Calculated properties

r2SCAN ΔSCF on r2SCAN+rVV10 geometries gives a surface Hf atom (bonded to 6 O, and to O of the adsorbate; 3.1 Å below the adsorbate-free surface's top heavy atom) beside intact adsorbed SOCl2 on amorphous HfO2 with 6.7 OH per nm² (coverage 0.84 per nm²) (remark: its lab check passed, but had no case like this; one small patch, and a learned potential made the glass; its calibration, in a metal, may not carry over; at best metastable, as a reacted form is lower; less sure for a transition metal in a compound) a Hf 4f7/2 binding energy (referenced to the vacuum level of the adsorbate-free surface, calibrated to one measured line) of 20.94 eV.